Calculated properties

Q: What does HSE06 give for V_O near the m-HfO$_{2}$(001)/a-SiO$_{2}$ interface (d = 0.6 Å from interface 2 into a-SiO$_{2}$, first shell 1 Hf / 1 Si) (remark: one site in one model; this method missed its lab check)?
A: The isotropic HFCC (177Hf) of the atom with the largest spin population, charge state -1 is -31.4 MHz.